- MgIrBi intermetallic (space group F-43m, No. 216): r2SCAN+rVV10, with independent particles film's extinction coefficient k at 193 nm 2.04, film's refractive index n at 193 nm 2.35, thickness for an optical density of 3 at 193 nm 51 nm
- ThPa2Te3 (space group Cmcm), (010) surface: r2SCAN+rVV10 work function 3.20 eV
- Ag2Sn2Te3 (space group P21/c): r2SCAN+rVV10 width of the hyperbolic range of photon energy 0.00 eV, chroma C* 2, lightness L* 76, redness a* 2, yellowness b* -1, share of sunlight that a flat surface absorbs 49 %
- Rb2BaPdV2O8 (space group P-1, No. 2): r2SCAN+rVV10 formation energy -2.44 eV/atom